ordered ZnS0.25Se0.25Te0.5 [R3m, #160]; PBEsol; reciprocal of the direction-averaged inverse hole effective mass: 0.201 m_0
Sc8CuRuRh2 [I4/mmm]; r²SCAN+SOC; average volume per atom: 19.9 Å^3/atom
TaCu2 [I4/mmm]; PET-OMat-S (machine-learned potential); E<sub>form</sub>: 0.10 eV atom⁻¹
BeCdGeO<sub>4</sub> [I-4]; HSE06; theoretical band gap: 4.26 eV